Simulation summary

- Mo3 S8 V1 [No. 44], +0.5% uniaxial strain along [001]: PBE+D3(BJ) distance from S to its farthest first-shell neighbor 2.402 Å, average strain perpendicular to the loading direction -0.088 %
- Nb1 S2 Se2 W1 [No. 6], -0.75% uniaxial strain along [010]: PBE+D3(BJ) distance from S to its farthest first-shell neighbor 2.439 Å, average strain perpendicular to the loading direction 0.136 %
- nickel thiophosphate [No. 12], -1% uniaxial strain along [100]: PBE+D3(BJ) distance from S to its farthest first-shell neighbor 2.037 Å, average strain perpendicular to the loading direction 0.209 %
- Cd2 Mg3 S3 Se3 Zn1 [No. 8], -3% uniaxial strain along [010]: r2SCAN distance from S to its farthest first-shell neighbor 2.571 Å, average strain perpendicular to the loading direction 0.992 %
- Cd1 S3 Zn2 [No. 44], +1% biaxial strain in the (100) plane: PBE distance from S to its farthest first-shell neighbor 2.577 Å, perpendicular strain ε_⊥ along the (100) normal -0.768 %
- Cl2 Nb1 S2 [No. 12], -0.8% uniaxial strain along [100]: r2SCAN+D3(BJ) distance from S to its farthest first-shell neighbor 2.000 Å, average strain perpendicular to the loading direction 0.160 %
- ordered InSe0.5S0.5 [No. 6], -1.2% biaxial strain in the (001) plane: PBE+D3(BJ) distance from S to its farthest first-shell neighbor 2.543 Å, perpendicular strain ε_⊥ along the (001) normal 0.988 %